Calculated properties

Crystal, Space group, Method, Density-of-states mass of the electrons [mₑ], Electron mass in the lightest direction [mₑ], Electron mass in the heaviest direction [mₑ], Electrons' distance to the next band at their edge [eV], Density-of-states mass of the holes [mₑ], Hole mass in the lightest direction [mₑ]
β-Ge3N4, "P63/m, No. 176", DFT (r2SCAN), 0.26, 0.24, 0.28, 1.40, 5.79, 1.37